At the DFT-PBEsol level, Al3In [Pm-3m] shows a density of states within about 0.4 eV of the Fermi level of 0.441 states/eV per atom, a Drude plasma energy (mean over directions) of 11.94 eV, a resistivity times mean free path, ρλ (mean over directions) of 5.567 10⁻¹⁶ Ω m² and an energy of mixing from Al and In in the Fm-3m structure of 129.3 meV/atom. At the DFT-PBEsol level, NbTa3 [Fm-3m] shows a bulk modulus of 202 GPa. At the BLYP level, the (001) surface of CoPd [C2/m] (4.4 Å film) shows a work function of 4.58 eV. At the PET-OMAD-S (machine-learned potential) level, the (110) facet of VTaC2 [P4/mmm] (d_slab = 4.4 Å) shows a surface energy of 1.62 J/m².